First-principles data

Crystal	Symmetry	System	Method	Remark	ΔE_f relative to the most stable Pt site (Ni-rich limit set by E_f = 0 for a native defect) [eV]	ΔE_f relative to the most stable Pt site (Si-rich limit set by E_f = 0 for a native defect) [eV]	Defect formation energy relative to the lowest-energy Pt site, with chemical potentials halfway between their extremes [eV]
orthorhombic nickel monosilicide	Pnma	Pt_Si center	DFT (PBEsol)	not checked against measurements	0.17	4.30	2.23